DFT results

Compound, Symmetry, System, Method, Remark, Result
4H-SiC, -, "Auᵢ center, 4H structure, charge state -1, at the silicon site coordinated by 4 carbon atoms at 1.88 to 1.89 Å", r2SCAN, such values missed their lab check, "initial-state C 1s binding-energy shift from the perfect crystal (mean over 2 atoms 1.9 Å from the defect's centre) 0.06 eV; initial-state C 1s binding-energy shift from the perfect crystal (one atom 2.7 Å from the defect's centre) -0.93 eV; initial-state C 1s binding-energy shift from the perfect crystal (one atom 2.8 Å from the defect's centre) -1.06 eV; initial-state C 1s binding-energy shift from the perfect crystal (one atom 2.9 Å from the defect's centre, the lower in value of 2 sorts there) -0.23 eV; initial-state C 1s binding-energy shift from the perfect crystal (one atom 2.9 Å from the defect's centre, the higher in value of 2 sorts there) 0.97 eV; initial-state C 1s binding-energy shift from the perfect crystal (mean over 2 atoms 5.3 Å from the defect's centre) -0.54 eV"
C, Fd-3m, "Mg on C's site next to Sn on C's site, charge -2", r2SCAN, such values missed their lab check; one k-point can split like atoms by about 0.3 eV, "initial-state C 1s binding-energy shift from the perfect crystal (one atom 1.6 Å from the defect's centre) -6.38 eV; initial-state C 1s binding-energy shift from the perfect crystal (mean over 2 atoms 1.8 Å from the defect's centre) -3.29 eV; initial-state C 1s binding-energy shift from the perfect crystal (one atom 2.5 Å from the defect's centre) -2.14 eV; initial-state C 1s binding-energy shift from the perfect crystal (mean over 2 atoms 2.6 Å from the defect's centre, the lower in value of 2 sorts there) -1.47 eV; initial-state C 1s binding-energy shift from the perfect crystal (mean over 2 atoms 2.6 Å from the defect's centre, the higher in value of 2 sorts there) -0.86 eV; initial-state C 1s binding-energy shift from the perfect crystal (mean over 2 atoms 2.7 Å from the defect's centre) -3.41 eV"